{"formula": "tetragonal Zr-Ir-Al compound ZrIr5Al4", "sg": "No. 123", "case": "193Ir Mössbauer spectrum", "xc": "r²SCAN", "⟨δ⟩ relative to Ir metal [mm/s]": -0.09}
{"formula": "monoclinic La-Ir-Al compound LaIr2Al3", "sg": "No. 12", "case": "193Ir Mössbauer spectrum", "xc": "r²SCAN", "⟨δ⟩ relative to Ir metal [mm/s]": 1.27}
{"formula": "orthorhombic rhodium iridium zinc boride (RhIr3ZnB3)", "sg": "No. 47", "case": "193Ir Mössbauer spectrum", "xc": "r²SCAN", "⟨δ⟩ relative to Ir metal [mm/s]": -0.40}
{"formula": "orthorhombic Hf-Zr-Ir compound Hf2ZrIr3", "sg": "No. 65", "case": "193Ir Mössbauer spectrum", "xc": "r²SCAN", "⟨δ⟩ relative to Ir metal [mm/s]": 1.35}
{"formula": "trigonal Sc-Ir-Zn compound Sc2Ir3Zn", "sg": "No. 164", "case": "193Ir Mössbauer spectrum", "xc": "r²SCAN", "⟨δ⟩ relative to Ir metal [mm/s]": 0.26}
{"formula": "orthorhombic V-Ir-Pt compound VIr2Pt", "sg": "No. 40", "case": "193Ir Mössbauer spectrum", "xc": "r²SCAN", "⟨δ⟩ relative to Ir metal [mm/s]": 0.49}
{"formula": "Ru4Ir5", "sg": "I4/mmm", "case": "193Ir Mössbauer spectrum", "xc": "r²SCAN", "⟨δ⟩ relative to Ir metal [mm/s]": 0.55}
{"formula": "Y5Ir3", "sg": "P4/ncc", "case": "193Ir Mössbauer spectrum", "xc": "r²SCAN", "⟨δ⟩ relative to Ir metal [mm/s]": 2.43}